| formula | space group | system | functional | remark | result |
|---|---|---|---|---|---|
| tetragonal SrYGaO4 | I4mm | under 16 GPa pressure | HSE06@PBE | doubtful: the pseudopotential, basis or grid may have caused an error | theoretical bandgap energy 5.59 eV |
| orthorhombic Ta2NbSi6 | C222 | - | PET-MAD-S 1.6 (machine-learned potential) | - | volume per atom 14.3 Å^3/atom |